First-principles data

With DFT (r2SCAN), we obtain for an In atom (bonded to 5 O and 1 H; to 6 O without the defect; 1.96 Å from the defect) at an O vacancy with one H 3.3 Å away (charge -1; as H on metal; the missing O was bonded to 3 In; the metals nearest to the vacant site are In at 1.4 Å, In at 1.9 Å, In at 2.3 Å, In at 3.1 Å and In at 3.8 Å) in In2O3 with an amorphous structure (remark: not checked against measurements; a learned potential made the glass; metals trap two of the electrons, and in HSE06 such forms are almost never as stable as charge +1; without the cell's charged background, about 0.2 eV higher per unit of positive charge; with the core hole its sign may differ) an In 1s XPS binding energy shift (initial-state approximation) referenced to the mean of all In sites in the defect-free film of 0.29 eV and an In 1s binding energy shift without final-state effects, relative to the same atom in the absence of the defect of 0.27 eV.